Formula	Space group	Case	Method	Density of states within about 0.4 eV of the Fermi level [states/eV per atom]
MgLa2Ni3Sb4	P-4m2	-	r2SCAN+rVV10	0.346
CHf5N7Nb3	Pm	neutral Nb vacancy (site 3 of 3), 32 atoms/cell	HSEsol	0.229
Ca3Ni4Si4	I-43m	neutral Si-on-Ni antisite, 33-atom cell	r2SCAN+rVV10	0.440
Ag3HgNb6	Amm2	-	DFT (LDA)	0.622